{"formula": "the gas-phase ligand exchange Cu(acac)2 + SiCl4 → Cu(acac)Cl + SiCl3OC(CH3)(CHC(CH3)(O))", "case": "acac: acetylacetonate", "xc": "ωB97X-D3(BJ)", "transition-state entropy at 298 K and 1 bar (relative to the separated reactants, doublet path, step 2 of 2) [J/(mol K)]": -177.6, "zero-point contribution to the transition-state enthalpy (relative to the separated reactants, doublet path, step 2 of 2) [kJ/mol]": 2.6}
{"formula": "amorphous gallium-zinc oxide (1:2 Ga:Zn)", "case": "O atom (bonded to 1 Ga and 2 Zn; 3.19 Å from the defect) at interstitial H (charge +1; as a hydroxyl; nearest metals Ga at 2.2 Å, Ga at 2.4 Å, Zn at 2.5 Å, Zn at 2.7 Å and Zn at 2.9 Å)", "xc": "HSE06 on r2SCAN geometries", "remark": "such values missed their lab check; a learned potential made the glass", "nuclear quadrupole coupling constant C_Q of ¹⁷O [MHz]": 4.25}
{"formula": "zinc-blende ZnSe", "case": "Li-Li pair (Li_Zn–Li_Zn), net charge 0 e", "xc": "r²SCAN", "remark": "such values missed their lab check, which had only other elements", "Se 3d EB(defective) − EB(pristine) in the initial-state picture for an atom 2.2 Å from the defect centre [eV]": 0.88, "initial-state Se 3d core-level shift (CLS) in binding energy vs. pristine bulk, mean over 2 atoms 3.0 Å from the defect centre [eV]": -0.56, "initial-state Se 3d core-level shift (CLS) in binding energy vs. pristine bulk, mean over 2 atoms 3.2 Å from the defect centre [eV]": -0.58, "initial-state Zn 2p core-level shift (CLS) in binding energy vs. pristine bulk, mean over 2 atoms 3.3 Å from the defect centre [eV]": -0.27, "Se 3d EB(defective) − EB(pristine) in the initial-state picture for an atom 3.8 Å from the defect centre [eV]": 0.92, "Se 3d EB(defective) − EB(pristine) in the initial-state picture for an atom 4.3 Å from the defect centre [eV]": -0.46}
{"formula": "oxidative attack of aqueous HO2⁻ on the Ge–Si bond of the GeH2F–SiH3 cluster model of SiGe", "case": "1 M etchant, +3 explicit H2O, multi-step oxidation", "xc": "LC-ωPBE-D3(BJ)/SMD//B3LYP-D4", "remark": "this method missed its lab check; the vibrations don't confirm a saddle", "Gibbs energy of the second transition state relative to the separated reactants (Si-O forms and Ge-O breaks, 25 °C) [kJ/mol]": 21.1}
{"formula": "α-Al2O3 (0001) (hydroxylated, bridging OH: 15.3 nm⁻²)", "case": "C atom (in C2H6AlO; bonded to 3 H and Al) of the adsorbed product of the step O-AlMe2* + H2O2 → O-AlMe(OMe)* + H2O (earlier: AlMe3 monomer binds at O-H and loses Me as CH4), surface concentration Γ = 0.73 nm⁻²", "xc": "r2SCAN ΔSCF on r2SCAN+rVV10 geometries", "remark": "not checked against measurements; the product may have lower forms", "C 1s photoelectron binding-energy shift ΔEb, taking C bonded to 3 H and Al in gaseous (CH3)3Al as zero [eV]": -1.68, "initial-state shift ΔE_init(C 1s) relative to C bonded to 3 H and Al in a free AlMe3 molecule [eV]": -0.85, "ΔEFS(C 1s) vs. C(3 H, Al) in AlMe3(g) [eV]": -0.83}
{"formula": "the aqueous cleavage of the Zr-O bond of Zr(OH)3-OZr(OH)3 (a cluster model of ZrO2) by OH⁻", "case": "3 further explicit waters, etchant at 1 mol/L, hydrolysis", "xc": "ωB97M-V/SMD//B3LYP-D4", "remark": "this method missed its lab check; the change with temperature is unreliable; the metal has fewer neighbors than in many solids, so may react far more easily than its film; the metal may hold too few waters; ωB97M-V's barriers on metals are below measured ones; forms with a further bridge, which can be much lower, were left out", "largest free energy barrier at 80 °C measured from the reactants or any preceding minimum [kJ/mol]": 48.5, "per-bond log10 TST rate (rate in s⁻¹) for 1 M etchant at T = 80 °C": 5.7}
{"formula": "vacant O site in amorphous In–Sc oxide (In:Sc = 5:1)", "xc": "DD-PBE0", "remark": "a learned potential made the glass; not checked against measurements", "σ over sites of the lowest single-hop barrier for vacancy migration, charge +2 [eV]": 0.41}
{"formula": "isolated Pd adatom at the A step of stepped Cu(111) (square microfacet)", "xc": "transition-state theory on PBEsol with r2SCAN+rVV10's prefactor", "remark": "the same calculation in r2SCAN+rVV10 missed its lab check on barriers; only a scale, as the barrier is under 3 kT", "single-path rate of terrace migration by hopping at 25 °C [s⁻¹]": 1.6e+11, "single-path rate of terrace migration by hopping at 100 °C [s⁻¹]": 2.7e+11, "single-path rate of terrace migration by hopping at 250 °C [s⁻¹]": 4.6e+11, "single-path rate of terrace migration by hopping at 400 °C [s⁻¹]": 6.3e+11}
{"formula": "Si(111) with a full OH monolayer on the surface Si atoms, after 2.6 nm⁻² of the OH have been replaced by F", "case": "reaction OH(surface) + 1/2 F2(g) → F(surface) + 1/2 O2(g) + 1/2 H2(g), 1.15 nm² supercell", "xc": "rev-vdW-DF2//r2SCAN+rVV10", "remark": "r2SCAN+rVV10 missed its lab check on metals", "ΔEr averaged over coverage from 0 to this value [eV]": -0.59}
{"formula": "octafluorocyclobutane adsorbed on chlorinated rutile TiO2(110), with 2.6 terminal Cl and 2.6 bridging Cl per nm²", "case": "coverage 0.87 per nm², intact", "xc": "r2SCAN+rVV10", "remark": "not checked against measurements; depends on the slab's thickness", "E_ads (negative for stable adsorption) [eV]": -0.69}
{"formula": "fluorinated monoclinic ZrO2(-111), with 18.0 F per nm²", "case": "ligand transfer F* + AlH(CH3)2 → H* + AlF(CH3)2, which hands H to a top Zr atom (originally bonded to 5 F and 3 O), 1.33 nm² cell", "xc": "HSE06-D3(BJ)//r2SCAN+rVV10", "remark": "r2SCAN+rVV10 missed its lab check on barriers; a higher saddle may lie on the way; a lower path may exist; the saddle may be that of another motion; the starting site has a lower form; the surface is metastable, as it has a lower form", "energy barrier from the adsorbed state [eV]": 0.73, "transition-state energy relative to the separated reactants [eV]": -1.14, "backward barrier from the adsorbed product state [eV]": 0.26}
{"formula": "Ga2O3 (amorphous)", "case": "O atom (neighbours Ga at 1.84 Å (which has 4 O), Ga at 1.87 Å (5 O), Ga at 2.06 Å (5 O)), no defects, quench #7, broadening = 1 eV, energy calibrated to expt. ZnO peak", "xc": "r2SCAN with half a core hole", "remark": "not checked against measurements; a learned potential made the glass", "O K-edge XAS cross section at the maximum of the sole peak [Mb]": 1.36}
{"formula": "MoOF4* → MoOF3* + F* on Mo(110) precovered with 10.7 CO/nm²", "case": "supercell area of 1.12 nm²", "xc": "rev-vdW-DF2", "stretched Mo-F bond length in the TS geometry (bond breaking) [Å]": 2.64, "magnitude of the TS imaginary frequency with the slab atoms held fixed [1/cm]": 52, "net adsorbate charge at the transition state from Bader analysis [e]": -0.45, "zero-point energy correction to the forward activation energy [eV]": -0.02}
{"formula": "HfSSe over HfS2 (Se, Hf and S planes from the bottom up) under AbC AbC-to-AbC BcA sliding", "case": "stacking written from the bottom layer up, anion sites capitalized, lattice mismatch fully accommodated by strain", "xc": "HSE06-D3(BJ) on r2SCAN+rVV10 geometries", "remark": "not checked against measurements", "electrostatic potential step change (top − bottom, in vacuum) [mV]": 29.9, "2D ferroelectric polarization (half the magnitude of the out-of-plane dipole change per area on switching) [pC/m]": 0.132}
{"formula": "a-InGaZnO4 with 6.9 surface OH sites per nm²", "case": "band of the Ga-O stretch of OH bonded to Ga (one mode per cell) at the reacting site after the step O-SiH2(NEt2)* + H2O → O-SiH2(OH)* + HNEt2 (earlier: SiH2(NEt2)2 binds at O-H and loses NEt2 as HNEt2), 1.2 nm² surface cell", "xc": "GGA-PBEsol", "remark": "not checked against measurements; one small patch, and a learned potential made the glass; the product may have lower forms", "IR intensity per cell with the field normal to the surface [km/mol]": 11}
{"formula": "α-cristobalite SiO2(101) with 4.9 single silanols per nm²", "case": "reaction O-Fe(iPr-amd)* + NH3 → O-Fe(NH2)* + HiPr-amd (co-reactant's ligand exchange; following O-H* + Fe(iPr-amd)2 → O-Fe(iPr-amd)* + HiPr-amd; the grafted Fe is bonded to one O and one OH of the surface; iPr-amd = N,N'-diisopropylacetamidinato), 1.63 nm² cell", "xc": "r2SCAN+rVV10", "Fe–N distance for the bond formed in the reaction, in the product [Å]": 1.85}
{"formula": "the reaction Ir(cod)Cp(g) + 33/2 O2(g) → Ir(s) + 13 CO2(g) + 3/2 H2(g) + 7 H2O(g)", "case": "cod: 1,5-cyclooctadiene", "xc": "optB88-vdW//rev-vdW-DF2", "remark": "this method missed its lab check, putting depositions too far uphill", "reaction energy without zero-point or thermal corrections [eV]": -68.70, "free energy change of the reaction at 200 °C, 1 bar of each gas [eV]": -71.05, "free energy change of the reaction at 300 °C, 1 bar of each gas [eV]": -71.57, "free energy change of the reaction at 400 °C, 1 bar of each gas [eV]": -72.10}
{"formula": "non-crystalline In–Ga–Zn oxide with [In]:[Ga]:[Zn] = 2:1:3", "case": "Zn atom (bonded to 4 O; 3.03 Å from the defect) at an O vacancy (charge 0; the missing O was bonded to 2 In and 1 Zn; nearest metals In at 2.0 Å, Zn at 2.3 Å, In at 2.6 Å, Zn at 2.6 Å and In at 3.0 Å)", "xc": "HSE06 on r2SCAN geometries", "remark": "such values missed their lab check; a learned potential made the glass; it may ionize in a larger cell", "nuclear quadrupole coupling constant C_Q of ⁶⁷Zn [MHz]": 19.7}
{"formula": "the reaction Al(CH3)2Cl* → Al(CH3)Cl* + CH3* on Al-terminated Al3Ta(110) precovered with 8.6 CH3O per nm²", "case": "1.4 nm² cell", "xc": "harmonic transition-state theory on optB88-vdW//rev-vdW-DF2", "remark": "the same calculation in rev-vdW-DF2 missed its lab check on clean surfaces' barriers; an adsorbed state may be short-lived; the layer has a lower arrangement that the search missed; the surface itself rearranges; the layer rearranges into a higher form than its reference, and a lower one may exist; may be too fast, as any rise to the separated fragments isn't counted", "decadic logarithm of the forward rate coefficient in s⁻¹ at 200 °C": -5.7, "decadic logarithm of the forward rate coefficient in s⁻¹ at 300 °C": -2.9, "decadic logarithm of the forward rate coefficient in s⁻¹ at 400 °C": -1.0}
{"formula": "BN", "sg": "F-43m, No. 216", "case": "vacancy-Si pair (V_B–Si_B), charge -1, spin 1/2, about Cs symmetry, nucleus: N with 4 B at 1.56 to 1.59 Å, 2.43 Å from the atom with the most spin", "xc": "PBEsol on HSE06 geometries", "¹⁴N isotropic hyperfine coupling constant [MHz]": 6.64, "nitrogen-14 anisotropic hyperfine parameter (A∥ − a)/2 [MHz]": 2.40, "¹⁴N nuclear quadrupole coupling constant [MHz]": 0.08, "net spin within the atom's Voronoi cell [electrons]": 0.039}
{"formula": "fluorinated (111) surface of bixbyite Y2O3 (9.3 F per nm²)", "case": "etch step *YF3 + *O + HF(g) + H2O(g) → *YF3-F + *O-H + H2O(g) (HF splitting its H-F bond over YF3 and O, with H2O as the proton's relay), cell area 1.94 nm²", "xc": "r2SCAN+rVV10", "remark": "the surface has many forms, and lower ones may exist", "out-of-plane dipole change per cell at the transition state (relative to the surface before reaction, positive outwards) [e Å]": -0.25, "post-reaction outward dipole of the simulation cell minus that of the pre-reaction surface (any gas-phase product excluded) [e Å]": -0.56}
{"formula": "(110) MgF2", "case": "ligand transfer F* + HCOOH → HCOO* + HF, which hands HCOO to a top Mg atom (originally bonded to 5 F), 1.58 nm² supercell", "xc": "ωB97M-V//r2SCAN+rVV10", "remark": "not checked against measurements", "adsorption energy before reaction (negative if bound) [eV]": -1.49, "E_rxn, isolated reactants to isolated products [eV]": -0.42, "ΔE from separated reactants to adsorbed products, prior to desorption [eV]": -1.60, "product desorption energy [eV]": 1.17}
{"formula": "non-crystalline In–Ga–Zn oxide with [In]:[Ga]:[Zn] = 1:1:4", "case": "In atom (with a share of the trapped electrons; neighbours O at 2.07, 2.12, 2.30 and 2.40 Å; nearest metal In at 2.75 Å; 2.91 Å from the defect) at interstitial H (charge -1; as a hydroxyl; nearest metals Zn at 2.5 Å, In at 2.6 Å, Zn at 2.9 Å, In at 2.9 Å and Zn at 3.4 Å)", "xc": "HSE06 on r2SCAN geometries", "remark": "such values missed their lab check, which had only other elements; a learned potential made the glass; metals trap two of the electrons, and in HSE06 such forms are almost never as stable as charge +1; includes a lasting rearrangement of the glass", "¹¹⁵In quadrupolar coupling constant C_Q [MHz]": -351, "η (EFG)": 0.47}
{"formula": "MgO", "sg": "Fm-3m, No. 225", "case": "Sn at the Mg position (Sn_Mg), charge +1, spin 1/2, about Oh symmetry, nucleus: Mg with 6 O at 2.09 to 2.11 Å, 5.96 Å from the atom with the most spin, mean of 12 alike", "xc": "DD-PBE0 on HSE06 geometries", "remark": "this charge is never the stable one", "CQ(²⁵Mg) [MHz]": 0.19, "net spin within the atom's Voronoi cell [electrons]": 0.001}